DFT results

Compound & System & Theory & Remark & log10(sr) at 300 °C, with sr the reactive sticking coefficient without blocking by the layer \\
\hline
reaction Ru(C6H6)(tmm)* → Ru(cyclo[CCHCHCHCHCH])(tmm)* + H* on Ru(0001) precovered with 10.1 H per nm² & 1.59 nm² cell, tmm: trimethylenemethane & harmonic transition-state theory on r2SCAN+rVV10//rev-vdW-DF2 & the same calculation in rev-vdW-DF2 missed its lab check on clean surfaces' barriers; the barrier may be too high, as the path starts above the reactants' lowest state; the search may have missed a lower arrangement of the layer; any barrier to entering the layer is left out; may be too fast, as any rise to the separated fragments isn't counted & 0.0 \\
reaction MoHCp(CO)3* → MoHCp(CO)2* + CO* on Mo(110) precovered with 9.1 CO per nm² & in-plane cell area 1.75 nm² & harmonic transition-state theory on r2SCAN+rVV10//rev-vdW-DF2 & the same calculation in rev-vdW-DF2 missed its lab check on clean surfaces' barriers; the saddle has no imaginary mode on a rigid slab; any barrier to entering the layer is left out; may be too fast, as any rise to the separated fragments isn't counted & 0.0 \\
splitting of an acac ligand from adsorbed Ir(acac)3, giving adsorbed Ir(acac)2 and co-adsorbed acac, on the iridium (111) surface precovered with 3.7 CH3 per square nanometre & 1.61 nm² cell, acac: acetylacetonate & harmonic transition-state theory on rev-vdW-DF2 & this method missed its lab check on clean surfaces' barriers; any barrier to entering the layer is left out; DFT didn't follow the whole path; may be too fast, as any rise to the separated fragments isn't counted & -9.3 \\
reaction AlH3(N(CH3)3)* → AlH2(N(CH3)3)* + H* on Al/Ir-terminated IrAl(110) precovered with 2.9 PF3 per nm² & in-plane cell area 1.02 nm² & harmonic transition-state theory on rev-vdW-DF2 & this method missed its lab check on clean surfaces' barriers; may be too fast, as any rise to the separated fragments isn't counted & 0.0 \\
the reaction MoF5* → MoF4* + F* on Si-terminated tetragonal MoSi2(112) precovered with 6.5 CH3 per nm² & 1.24 nm² cell & harmonic transition-state theory on RPBE//rev-vdW-DF2 & the layer has a lower arrangement that the search missed; the saddle has no imaginary mode on a rigid slab; the surface itself rearranges; the layer rearranges into a higher form than its reference, and a lower one may exist; may include a further rebuilding of the surface; may be too fast, as any rise to the separated fragments isn't counted & -20.6 \\
reaction Co(tmeda)Cl2* → Co(tmeda)Cl* + Cl* on Si-terminated CoSi2(111) precovered with 5.4 CH3 per nm² & 1.49 nm² cell, tmeda: tetramethylethylenediamine & harmonic transition-state theory on rev-vdW-DF2 & this method missed its lab check on clean surfaces' barriers; the surface itself rearranges; the barrier may be too low, as DFT didn't follow the whole path; any barrier to entering the layer is left out; may be too fast, as any rise to the separated fragments isn't counted & 0.0 \\
reaction Sc(Me-amd)Cp2* → ScCp2* + Me-amd* on Al/Sc-terminated Al3Sc(111) precovered with 6.9 H per nm² & 2.03 nm² cell, Me-amd: N,N'-dimethylacetamidinate & harmonic transition-state theory on r2SCAN+rVV10//rev-vdW-DF2 & the same calculation in rev-vdW-DF2 missed its lab check on clean surfaces' barriers; the search may have missed a lower arrangement of the layer; any barrier to entering the layer is left out; only an estimate, as no saddle converged; may be too fast, as any rise to the separated fragments isn't counted; further bonds break past the saddle & -11.0 \\
reaction SiH3N(CH3)2* → N(CH3)2* + SiH3* on Ru/Si-terminated CsCl-type RuSi(110) precovered with 7.2 Cl per nm² & in-plane cell area 0.97 nm² & harmonic transition-state theory on rev-vdW-DF2 & this method missed its lab check on clean surfaces' barriers; the barrier may be too high, as the path starts above the reactants' lowest state; the layer rearranges into a higher form than its reference, and a lower one may exist; only an estimate, as no saddle converged; may be too fast, as any rise to the separated fragments isn't counted & -21.3 \\